Calculated properties

1. Li2HfWN4 [Pc]: DFT (r2SCAN) maximum electromechanical coupling coefficient k_t² 23.3 %, highest longitudinal piezoelectric charge constant 22.4 pC/N, maximum longitudinal piezoelectric stress coefficient 3.05 C m⁻², maximum effective transverse piezoelectric coefficient e31,f 1.57 C m⁻², highest longitudinal piezoelectric g constant 95.4 mV m/N, (e31,f²/ε)_max 15.1 GPa
2. 8H-SiC: DFT (r2SCAN) maximum electromechanical coupling coefficient k_t² 0.0 %, highest longitudinal piezoelectric charge constant 0.1 pC/N, maximum longitudinal piezoelectric stress coefficient 0.03 C m⁻², maximum effective transverse piezoelectric coefficient e31,f 0.03 C m⁻², highest longitudinal piezoelectric g constant 0.9 mV m/N, (e31,f²/ε)_max 0.0 GPa